{"compound": "tetragonal SrCaSF₂", "space_group": "I4mm", "system": "1/1 superlattice", "method": "MGGAC", "remark": "doubtful", "hole effective mass mh* harmonically averaged over directions [m_e]": 1.072}
{"compound": "tetragonal Rb₃KPo₂", "space_group": "P4̄m2", "method": "r2SCAN+D3(BJ)-ATM", "remark": "doubtful", "hole effective mass mh* harmonically averaged over directions [m_e]": 2.315}
{"compound": "rhombohedral Ag₂TiCl₆", "space_group": "R3̄", "method": "r2SCAN", "hole effective mass mh* harmonically averaged over directions [m_e]": 2.043}
{"compound": "rhombohedral MgGeTe₂", "space_group": "R3̄m", "method": "LDA", "remark": "doubtful: the gap is so narrow that the bands may be inverted", "hole effective mass mh* harmonically averaged over directions [m_e]": 0.716}
{"compound": "Cu3AgCl4", "space_group": "I-42m", "method": "r2SCAN", "hole effective mass mh* harmonically averaged over directions [m_e]": 1.043}
{"compound": "orthorhombic Al₄CS₂O₂", "space_group": "Cmc2₁", "method": "LDA", "hole effective mass mh* harmonically averaged over directions [m_e]": 0.657, "highest zone-center phonon frequency of the computed cell [cm-1]": 845.9}
{"compound": "CdHg2ZnTe4", "space_group": "Pm", "method": "HISS", "hole effective mass mh* harmonically averaged over directions [m_e]": 0.204, "enthalpy of mixing ΔH_mix from the Pm end members Cd₃ZnTe₄ and Hg₃ZnTe₄ [meV/atom]": 1.512}
{"compound": "tetragonal VNbO₅", "space_group": "P4/nmm", "method": "rVV10", "hole effective mass mh* harmonically averaged over directions [m_e]": 2.247, "GH [GPa]": 35.04, "modulus of elasticity (Hill average) [GPa]": 90.04, "stiffness matrix element C11 [GPa]": 187.9, "stiffness matrix element C12 [GPa]": 92.08}
{"compound": "tetragonal KGaTe₂", "space_group": "I4/mcm", "method": "PBEsol", "hole effective mass mh* harmonically averaged over directions [m_e]": 0.555, "GH [GPa]": 12.73, "modulus of elasticity (Hill average) [GPa]": 31.70, "stiffness matrix element C11 [GPa]": 34.45, "stiffness matrix element C12 [GPa]": 13.74}
{"compound": "monoclinic SnSi₅", "space_group": "C2/m", "method": "PBEsol", "remark": "doubtful: the gap is so narrow that the bands may be inverted", "hole effective mass mh* harmonically averaged over directions [m_e]": 0.186}
{"compound": "trigonal LiInTe₂", "space_group": "P3m1", "method": "WC", "hole effective mass mh* harmonically averaged over directions [m_e]": 0.372}
{"compound": "Mg2ScNbO6", "space_group": "C2/m", "method": "PBEsol", "hole effective mass mh* harmonically averaged over directions [m_e]": 1.100, "GH [GPa]": 89.10, "modulus of elasticity (Hill average) [GPa]": 229.2, "polycrystalline Poisson's ratio ν (Hill average)": 0.286, "longitudinal wave velocity of the polycrystalline aggregate [km/s]": 8.386}
{"compound": "tetragonal BaSrF₄", "space_group": "P4/mmm", "system": "1/1 superlattice", "method": "PBEsol", "remark": "doubtful", "hole effective mass mh* harmonically averaged over directions [m_e]": 2.851}
{"compound": "orthorhombic LaLu₃O₄F₄", "space_group": "Imm2", "method": "PBEsol", "remark": "doubtful", "hole effective mass mh* harmonically averaged over directions [m_e]": 3.246}
{"compound": "Al3GaTe6", "space_group": "P1", "method": "PBEsol", "hole effective mass mh* harmonically averaged over directions [m_e]": 0.619, "GH [GPa]": 16.80, "modulus of elasticity (Hill average) [GPa]": 41.62, "highest zone-center phonon frequency of the computed cell [cm-1]": 342.8, "enthalpy of mixing ΔH_mix from the Imm2 end members Al₂Te₃ and Ga₂Te₃ [meV/atom]": 1.263, "polycrystalline Poisson's ratio ν (Hill average)": 0.239}
{"compound": "triclinic CoZnI₃Br", "space_group": "P1", "method": "LDA", "remark": "doubtful: the gap is so narrow that the bands may be inverted", "hole effective mass mh* harmonically averaged over directions [m_e]": 5.097}
{"compound": "LuZn3InO6", "space_group": "R3m", "method": "r2SCAN+D3(BJ)-ATM", "hole effective mass mh* harmonically averaged over directions [m_e]": 1.165}
{"compound": "monoclinic Sc₂YGaN₄", "space_group": "C2/m", "method": "r2SCAN", "hole effective mass mh* harmonically averaged over directions [m_e]": 0.466}
{"compound": "rhombohedral AgAlTe₂", "space_group": "R3̄m", "method": "WC", "remark": "doubtful: the gap is so narrow that the bands may be inverted", "hole effective mass mh* harmonically averaged over directions [m_e]": 0.383}
{"compound": "tetragonal Zn₂SiO₄", "space_group": "I4̄2m", "method": "rSCAN", "hole effective mass mh* harmonically averaged over directions [m_e]": 1.778}
{"compound": "AuCoS2", "space_group": "P63/mmc", "method": "r2SCAN", "hole effective mass mh* harmonically averaged over directions [m_e]": 0.869}
{"compound": "monoclinic YScGe₂O₇", "space_group": "C2", "method": "optB88-vdW", "hole effective mass mh* harmonically averaged over directions [m_e]": 2.241}
{"compound": "YAuO2", "space_group": "R-3m", "method": "PBEsol", "hole effective mass mh* harmonically averaged over directions [m_e]": 0.524, "GH [GPa]": 28.44, "modulus of elasticity (Hill average) [GPa]": 79.35, "stiffness matrix element C11 [GPa]": 176.6, "stiffness matrix element C12 [GPa]": 68.47}
{"compound": "monoclinic Ga₄SnO₈", "space_group": "C2/m", "method": "r2SCAN", "remark": "doubtful", "hole effective mass mh* harmonically averaged over directions [m_e]": 2.945}
{"compound": "monoclinic Sr₂PdPtH₈", "space_group": "C2/m", "method": "N12", "hole effective mass mh* harmonically averaged over directions [m_e]": 0.828}
{"compound": "monoclinic Be₂Zn₄S₂Te₃Se", "space_group": "C2", "method": "r2SCAN", "hole effective mass mh* harmonically averaged over directions [m_e]": 0.322, "highest zone-center phonon frequency of the computed cell [cm-1]": 492.2, "enthalpy of mixing ΔH_mix from the Imm2 end members BeZn₂SSe₂ and BeZn₂STe₂ [meV/atom]": 8.261}
{"compound": "monoclinic Sn₂HfSiO₈", "space_group": "C2/m", "method": "AM05", "hole effective mass mh* harmonically averaged over directions [m_e]": 1.675}
{"compound": "cubic SrZrF₆", "space_group": "Fm3̄m", "method": "mBEEF", "remark": "doubtful", "hole effective mass mh* harmonically averaged over directions [m_e]": 6.395}
{"compound": "monoclinic HfSnGe₂O₈", "space_group": "Cm", "method": "r2SCAN", "remark": "doubtful", "hole effective mass mh* harmonically averaged over directions [m_e]": 6.868}
{"compound": "LiGePSe", "space_group": "R3m", "method": "OFR2", "remark": "doubtful: the gap is so narrow that the bands may be inverted", "hole effective mass mh* harmonically averaged over directions [m_e]": 0.347}
{"compound": "triclinic Mg₂Be₄SeS₅", "space_group": "P1", "method": "PBEsol", "hole effective mass mh* harmonically averaged over directions [m_e]": 0.578, "GH [GPa]": 38.05, "modulus of elasticity (Hill average) [GPa]": 98.15, "highest zone-center phonon frequency of the computed cell [cm-1]": 566.0, "enthalpy of mixing ΔH_mix from the Cc end members MgBe₂Se₃ and MgBe₂S₃ [meV/atom]": 3.371, "polycrystalline Poisson's ratio ν (Hill average)": 0.290}
{"compound": "orthorhombic LuTaO₄", "space_group": "Cmcm", "method": "r2SCAN+D3(BJ)-ATM", "remark": "doubtful", "hole effective mass mh* harmonically averaged over directions [m_e]": 2.303}